First-principles data

Q: What does r²SCAN give for AgCu2 (P4/nmm) (in the unit cell of Cu2Sn)?
A: The resistivity times mean free path, ρλ (along c) is 9.361 10⁻¹⁶ Ω m².

Task: estimate the r²SCAN result for LiTi2Sb3 (P-4m2) (in the unit cell of Ti2ZnSb3).
Answer: resistivity times mean free path, ρλ (along c) 42.91 10⁻¹⁶ Ω m²

Task: estimate the r²SCAN result for ScMgAu2 (P4/mmm).
Answer: resistivity times mean free path, ρλ (along c) 8.036 10⁻¹⁶ Ω m²

Q: What does r²SCAN give for ZrSe (P6_3/mmc)?
A: The resistivity times mean free path, ρλ (along c) is 23.21 10⁻¹⁶ Ω m².

Task: estimate the r²SCAN result for TiZr2Mg (P4/mmm).
Answer: resistivity times mean free path, ρλ (along c) 19.62 10⁻¹⁶ Ω m²

Q: What does PBEsol give for Ga2La3 (I4/mmm)?
A: The resistivity times mean free path, ρλ (along c) is 24.07 10⁻¹⁶ Ω m².

Q: What does r²SCAN give for WVZr (P4/nmm)?
A: The resistivity times mean free path, ρλ (along c) is 14.99 10⁻¹⁶ Ω m².

Q: What does r²SCAN give for ordered Ga0.4Al0.6 (R-3m)?
A: The resistivity times mean free path, ρλ (along c) is 5.552 10⁻¹⁶ Ω m².

Q: What does r²SCAN give for AlY2 (I4/mcm) (in the unit cell of Y2Ga)?
A: The resistivity times mean free path, ρλ (along c) is 12.62 10⁻¹⁶ Ω m².

Q: What does PBEsol give for GaTi2 (P-62m)?
A: The resistivity times mean free path, ρλ (along c) is 19.61 10⁻¹⁶ Ω m².

Q: What does r²SCAN give for TiPdSi (P63mc)?
A: The resistivity times mean free path, ρλ (along c) is 38.33 10⁻¹⁶ Ω m².

Task: estimate the BEEF-vdW result for Co2LaB2 (I4/mmm).
Answer: resistivity times mean free path, ρλ (along c) 11.10 10⁻¹⁶ Ω m²

Q: What does r²SCAN give for Mg3Au2Zn (P4/mmm)?
A: The resistivity times mean free path, ρλ (along c) is 11.37 10⁻¹⁶ Ω m².

Task: estimate the r²SCAN result for Ca2RhAl3 (R-3m).
Answer: resistivity times mean free path, ρλ (along c) 15.98 10⁻¹⁶ Ω m²

Task: estimate the PBEsol result for In2Hf2N (R-3m) (in the unit cell of Ti2In2N).
Answer: resistivity times mean free path, ρλ (along c) 17.44 10⁻¹⁶ Ω m²

Task: estimate the r²SCAN result for Mo2NbZrGe2 (P4mm).
Answer: resistivity times mean free path, ρλ (along c) 19.35 10⁻¹⁶ Ω m²